DFT results

Within r2SCAN+rVV10, Rb$_2$InAlF$_6$ [Fm$\bar{3}$m] is found to have a net magnetic moment of 0.00 μB per atom.
Within DFT-r2SCAN, Ra2BaAu2 [P4/mbm] is found to have a net magnetic moment of 0.00 μB per atom.